| Crystal | Space group | System | Theory | Remark | Quadrupolar coupling constant C_Q of ¹¹⁵In [MHz] | ∫(ρ↑ − ρ↓) dV over the atom's Voronoi cell [electrons] |
|---|---|---|---|---|---|---|
| bixbyite In2O3 | Ia-3 | Hf on In's site next to interstitial O, charge 0, spin 1/2, on the In site with 6 O at a mean 2.19 Å, about C1 symmetry, nucleus: In with 6 O at 2.09 to 2.22 Å, 3.8 Å from the atom with the most spin | r²SCAN on HSE06 geometries | this charge is never the stable one | 138 | 0.001 |